Calculated properties

formula	space group	theory	remark	mixing enthalpy with respect to P6222 SiO<sub>2</sub> and P6222 GeO<sub>2</sub> [meV per atom]
GeO<sub>6</sub>Si<sub>2</sub>	C222	DFT (PBEsol)	doubtful: it includes the strain energy of another functional's geometry	7.264